Calculated properties

- W adatom on W(1 ML)/Ta(110), pseudomorphic: r2SCAN+rVV10 (remark: the added element's arrangement is assumed) shortest interatomic distance to W at the top of the lowest hopping barrier 2.38 Å, vertical distance above the clean surface's outermost atom at the saddle of the minimum-barrier hop 1.80 Å, q_Bader(TS), lowest-barrier hop -0.18 e, abs(ms) of the adatom from Hirshfeld partitioning, saddle point of the lowest-barrier hop 0.00 μ_B
- α-cristobalite SiO2(101) with 4.9 Q3 silanols (single Si-OH) per nm², reaction O-Mo(NtBu)2(NMe2)* + NH3 → O-Mo(NtBu)2(NH2)* + HNMe2 (co-reactant's ligand exchange; following O-H* + Mo(NtBu)2(NMe2)2 → O-Mo(NtBu)2(NMe2)* + HNMe2; the grafted Mo is bonded to one O of the surface), 1.63 nm² cell: r2SCAN+rVV10 transition-state interatomic distance of the H–N bond made in the reaction 1.33 Å, transition-state interatomic distance of the Mo–N bond made in the reaction 2.22 Å, transition-state interatomic distance of the N–H bond broken in the reaction 1.24 Å, transition-state interatomic distance of the Mo–N bond broken in the reaction 2.19 Å, νi(TS), lower bound 1136 cm⁻¹
- m-ZrO2 (111) slab in vacuum (P21/c, 6 cation layers), bare: r2SCAN+rVV10 (remark: the same calculation in HSE06 missed its lab check; the k-mesh can miss a band edge) bulk-referenced ionization potential (average of the two surfaces) 7.23 eV
- CuHf4P [P4/mcc], r2SCAN structure: HSE06 + Boltzmann transport with a constant mean free path (remark: not checked against measurements) three-axis average of the transverse orbital MR at a field-mean free path product of 100 T nm 5.5 %, three-axis average of the transverse orbital MR at a field-mean free path product of 1000 T nm 110 %, three-axis-averaged longitudinal orbital magnetoresistance at Bλ = 100 T·nm 2.6 %, three-axis-averaged longitudinal orbital magnetoresistance at Bλ = 1000 T·nm 30 %
- low-density amorphous InGaZnO4 (4.75 g/cm³), Ga atom (bonded to 4 O; 3.60 Å from the defect) at interstitial H (charge -1; as H on metal; nearest metals Ga at 1.6 Å, In at 2.3 Å, Zn at 2.7 Å, Ga at 3.0 Å and Ga at 3.0 Å): LAK on r2SCAN geometries (remark: such values missed their lab check; a learned potential made the glass; usually not the lowest form at this charge; includes a lasting rearrangement of the glass; the sign means little, as η is near 1) gallium-71 quadrupolar coupling C_Q 14.8 MHz
- amorphous mixed oxide of indium, gallium and zinc in the atomic proportions 1:3:2, O atom (of a hydroxyl; neighbours Ga at 1.90 Å (which has 4 O), Zn at 2.00 Å (4 O); H at 0.975 Å; 0.97 Å from the defect) at an O vacancy holding two H (charge +2; as one H on metal and a hydroxyl; the missing O was bonded to 2 Ga and 1 Zn; nearest metals Ga at 1.9 Å, Ga at 2.0 Å, Zn at 2.9 Å, Ga at 3.3 Å and Ga at 3.3 Å): r2SCAN ΔSCF (remark: a learned potential made the glass; without the cell's charged background, about 0.2 eV higher per unit of positive charge) O 1s BE shift vs. mean O BE of the defect-free film 1.89 eV
- GeCl + OH dissociation channel of the isolated GeCl(OH) molecule: CCSD(T)//ωB97X-D3(BJ) (remark: not checked against measurements) 0 K bond dissociation energy 4.48 eV
- Si3N4-covered Si(001), N atom (bonded to 3 Si at 1.71 to 1.76 Å; 2.6 Å from the defect's centre; 0.1 Å into the amorphous Si3N4 from the interface) at an N dangling bond (backed by two Si) with O in place of the N (charge 0; 0.6 Å into the amorphous Si3N4 from the interface) in a stack: HSE06 (remark: one small model of the interface) nitrogen partial atomic charge (IAO scheme, ground state) -1.08 e
- otherwise clean Si(001)-2×1, reaction GaCH3* → Ga* + CH3* (decomposition of an adsorbed fragment; the group's CH3 moves to a surface Si atom that is two bonds from its site) bridging the two atoms of one dimer (Si and Si), 2.36 nm² cell: RPBE//r2SCAN+rVV10 (remark: not checked against measurements; the initial surface has a lower form; the surface rearranged as it relaxed) ΔE_rxn -1.08 eV
- elementary step RhCl(PF3)2* + AlH2* → Rh(PF3)2* + AlH2Cl* on Al/Rh-terminated RhAl(110): r2SCAN+rVV10//rev-vdW-DF2 (remark: the same calculation in rev-vdW-DF2 missed its lab check; the barrier may be far too high, as the path may not begin at the reactant's lowest pose; no saddle was found on the path) top of the proposed energy profile, referenced to the individually adsorbed reactants 0.77 eV
- ionizing collision of an electron with a free CoHF molecule producing CoF + H⁺ + 2e: r2SCAN-D4//ωB97X-D3(BJ) (remark: not checked against measurements; a ground state's spin is unsure) reaction threshold energy from thermochemistry at 0 K 16.46 eV
- Si0.5Ge0.5(100)-(2×1):H with one H per dimer atom, surface Si atom (bonded to 2 Ge, and to 2 F of the adsorbate; level with the adsorbate-free surface's top heavy atom) beside reacted F2 (split into 2 × F (on Si)), coverage 0.82 per nm²: PBEsol ΔSCF on r2SCAN+rVV10 geometries (remark: one random arrangement of the alloy; other products may be lower) Si 2p3/2 BE (vs. E_vac of the adsorbate-free surface, one-point calibration to experiment) 106.08 eV, silicon 2p3/2 core-electron binding energy shift (ΔCEBE) from the same level in the substrate 2.00 eV
- a-In-Zn-O (cation ratio In:Zn = 5:1), In atom (neighbours O at 2.04, 2.10, 2.11 and 2.34 Å; H at 1.87 Å; nearest metal In at 3.36 Å; 1.87 Å from the defect) at interstitial H (charge -1; as H on metal; nearest metals In at 1.9 Å, In at 2.0 Å, In at 2.7 Å, In at 2.9 Å and In at 3.4 Å): r2SCAN ΔSCF (remark: not checked against measurements; a learned potential made the glass; usually not the lowest form at this charge; includes a lasting rearrangement of the glass; without the cell's charged background, about 0.2 eV higher per unit of positive charge) In 3d BE shift vs. mean In BE of the defect-free film -0.32 eV
- reaction Al(C2H5)3* → Al(C2H5)2* + C2H5* on Al/Ni-terminated NiAl(110) precovered with 3.0 (Cp) per nm², 1.64 nm² cell: RPBE//rev-vdW-DF2 transition-state energy relative to the gas-phase reactant 2.45 eV
- N2O adsorbed on hydroxylated anatase TiO2(001), with 4.7 terminal OH per nm², coverage 0.78 per nm², intact: r2SCAN+rVV10 (remark: the real surface's reconstruction is left out) Bader charge on the adsorbate (net, positive for electron loss) 0.00 e, vacuum-level change caused by the adsorbate -0.05 eV
- gaseous MgBr2⁻, doublet, anion of: magnesium dibromide: ωB97X-D3(BJ) stockholder (Hirshfeld) charge on Mg 0.01 e, charge on each bromine atom by Hirshfeld partitioning -0.51 e, integrated spin density on the Mg atom (Hirshfeld partitioning) 0.86, Hirshfeld spin population ρ_spin of each Br 0.07